Simulation summary

Formula; Symmetry; System; Method; Remark; top zone-centre optical mode [cm⁻¹]
ordered NaInS₁.₅Te₀.₅; C2; -; SevenNet-0+D3(BJ) (machine-learned potential); "doubtful: it relaxed to a cell whose proportions differ from the given one's by over 8%; without LO-TO splitting"; 301
As₂Ga₄NSb; I4̄2m; -; DFT (PBEsol); without LO-TO splitting; 522
Al5As2P3; R3m; +0.75% biaxial strain in the (0001) plane; r2SCAN meta-GGA; without LO-TO splitting; 460
Mn₂O₆Zr; P3̄1m; -; HSE06 hybrid DFT; "not the ground state; without LO-TO splitting"; 781
BiK₃O₉Ta₂; P3̄m1; biaxially strained by +2.25% in the (0001) plane; r2SCAN meta-GGA; without LO-TO splitting; 841
NbRuIrCo; Pmmm; at 4.5 GPa; HSE06 hybrid DFT; without LO-TO splitting; 236
Br₂CdCl₂Li₂; Cmmm; -; r2SCAN meta-GGA; without LO-TO splitting; 299
AuMg₂Sn; P4/mmm; -; DFT (PBEsol); without LO-TO splitting; 245